Computed values

With DFT-r2SCAN, we obtain for the (0001) surface of LaZr3C2N2 in R-3m a work function of 2.8 eV.

Calculations on a (001)-oriented surface of CsSc4N2Te3 in P4/mmm with DFT-r2SCAN yield a work function of 0.9 eV.

With r2SCAN+rVV10, we obtain for a (001)-oriented surface of Sc5Ge4Se14 in C2/m a work function of 6.3 eV.

With DFT-r2SCAN, we obtain for a (11-20)-oriented surface of Sc2Hf3Ir3Cu2Sn2Sb3 in R3m a work function of 4.1 eV.

With DFT-r2SCAN, we obtain for a (100)-oriented surface of body-centered cubic Ba a work function of 2.3 eV. Experiment gives Ba (Im-3m) a work function of 2.49 eV (polycrystal, averaged literature data).

Calculations on a (102)-oriented surface of famatinite Cu3SbS4 in I-42m with DFT-r2SCAN yield a work function of 5.4 eV.

Calculations on a (001)-oriented surface of Ni3Rh2CdGa4Pb in P4/nmm (no spin) with DFT-r2SCAN yield a work function of 4.1 eV.

With DFT-r2SCAN, we obtain for a (20-25)-oriented surface of TiTa6Fe6 in R-3m a work function of 4.2 eV.

With DFT-r2SCAN, we obtain for a (110)-oriented surface of Ac3AlN in Pm-3m a work function of 2.4 eV.

Calculations on a (110)-oriented surface of Zr4Ru7Si2Sb2 in Cmm2 with DFT-PBEsol yield a work function of 3.8 eV.

With DFT-r2SCAN, we obtain for a (112)-oriented surface of Ca2ScO3 in Immm a work function of 3.1 eV.

Calculations on a (141)-oriented surface of Pd2Pt3Al2 in Ibam with DFT-r2SCAN yield a work function of 4.9 eV.